Relaxed structures from a DFT study of an ordered monolayer of the alcohol C18H38O (R-OH → RO* + ½ H2, R = octadecyl) on bare Cu(100)

They can include metastable forms, forms that only their symmetry keeps from distorting, and reference structures, such as a clean host or a free molecule. Many lattices were held, and may come from another functional. Learned potentials proposed many of the starting structures, and made any amorphous part.

A slab (18 C, 16 Cu, 37 H and 1 O atoms), relaxed in rev-vdW-DF2 with the first 8 atoms held:
72
Lattice="2.5175 5.035 0 -5.035 0 0 0 0 48" pbc="T T F"
Cu -3.776 1.259 1
Cu -1.259 1.259 1
Cu -1.259 3.776 1
Cu 1.259 3.776 1
Cu -2.518 0 2.78
Cu 0 0 2.78
Cu -2.518 2.518 2.78
Cu 0 2.518 2.78
Cu -1.254 1.247 4.616
Cu 1.259 3.786 4.621
Cu -3.778 1.226 4.665
Cu -1.255 3.802 4.66
Cu -2.497 2.515 6.365
Cu 0.009 2.504 6.376
Cu -2.565 0.021 6.512
Cu -2.504 5.016 6.538
O 1.227 5.026 8.021
H 0.576 3.088 8.531
H -1.987 3.129 8.728
C 1.089 3.981 8.984
C -2.616 3.522 9.558
H 0.421 4.341 9.792
H -2.077 4.4 9.967
H -3.308 1.574 10.182
H -0.827 1.548 10.438
C -2.784 2.443 10.627
C -1.462 1.979 11.236
H -3.444 2.822 11.431
H -0.913 2.858 11.628
H -2.196 0.08 11.977
H -4.714 0.07 12.229
C -1.648 0.963 12.364
C -0.34 0.501 13.006
H -2.302 1.4 13.144
H 0.201 1.382 13.407
H 1.427 3.638 13.724
H -1.097 3.612 13.989
C 1.975 4.515 14.125
C -1.757 4.041 14.768
H 1.317 4.948 14.904
H -1.212 4.915 15.177
H -2.514 2.138 15.468
H -0.005 2.107 15.75
C -1.969 3.011 15.878
C -0.67 2.531 16.527
H -2.631 3.439 16.656
H -0.127 3.401 16.947
H -1.436 0.624 17.206
H -3.965 0.585 17.514
C -0.893 1.493 17.628
C 0.398 1.007 18.286
H -1.562 1.917 18.401
H -4.096 1.874 18.716
H -2.9 4.135 18.949
H -0.396 4.086 19.28
C -2.356 5 19.38
C -1.074 4.505 20.048
H -0.514 0.388 20.15
H -3.05 0.333 20.486
H -1.863 2.597 20.692
H 0.637 2.545 21.048
C -1.323 3.459 21.134
C -0.049 2.958 21.812
H -2.004 3.878 21.899
H 0.487 3.814 22.267
H -0.848 1.047 22.428
H -3.372 0.972 22.821
C -0.31 1.9 22.885
C -4.069 1.4 23.56
H -0.996 2.316 23.646
H -3.543 2.224 24.069
H -4.282 0.622 24.311

A slab (18 C, 16 Cu, 37 H and 1 O atoms), relaxed in rev-vdW-DF2 with the first 8 atoms held:
72
Lattice="5.035 0 0 0 5.035 0 0 0 48" pbc="T T F"
Cu 1.259 1.259 1
Cu 3.776 1.259 1
Cu 1.259 3.776 1
Cu 3.776 3.776 1
Cu 0 0 2.78
Cu 2.518 0 2.78
Cu 0 2.518 2.78
Cu 2.518 2.518 2.78
Cu 1.254 1.263 4.579
Cu 3.783 1.263 4.633
Cu 1.255 3.78 4.636
Cu 3.781 3.779 4.69
Cu 2.533 0 6.431
Cu 2.535 2.536 6.437
Cu 5.016 2.543 6.478
Cu 5.022 5.026 6.47
O 1.245 1.259 7.671
H 2.615 2.982 8.891
C 1.443 1.206 9.103
H 2.193 0.421 9.31
H 0.491 0.899 9.583
C 1.936 2.539 9.653
H 1.09 3.245 9.763
H 3.836 4.21 10.648
H 3.547 1.685 10.799
C 2.713 2.395 10.963
C 3.282 3.718 11.473
H 2.075 1.937 11.745
H 2.453 4.404 11.736
H 0.259 0.368 12.351
H 0.016 2.885 12.39
C 4.217 3.556 12.67
C 4.784 4.878 13.184
H 3.952 0.505 13.493
H 3.681 3.042 13.493
H 1.568 4.064 14.027
H 1.768 1.546 14.072
C 0.725 4.706 14.348
C 1.269 0.991 14.891
H 0.426 1.63 15.214
H 0.224 4.153 15.168
H 3.095 0.177 15.727
H 3.284 2.695 15.779
C 2.249 0.814 16.051
C 2.788 2.135 16.597
H 1.751 0.256 16.869
H 1.941 2.77 16.923
H 4.617 1.328 17.43
H 4.803 3.843 17.487
C 3.769 1.961 17.756
C 4.304 3.283 18.303
H 3.275 1.4 18.574
H 3.455 3.918 18.625
H 1.092 2.473 19.144
H 1.284 4.988 19.207
C 0.244 3.108 19.466
C 0.782 4.427 20.02
H 4.97 0.028 20.343
H 4.779 2.546 20.281
H 2.789 1.092 20.941
H 2.602 3.608 20.854
C 1.756 4.241 21.184
C 2.295 0.518 21.75
H 1.256 3.674 21.994
H 1.451 1.146 22.091
H 4.125 4.734 22.564
H 4.315 2.232 22.688
C 3.279 0.324 22.906
C 3.805 1.642 23.468
H 2.783 4.784 23.71
H 2.982 2.262 23.859
H 4.523 1.479 24.289
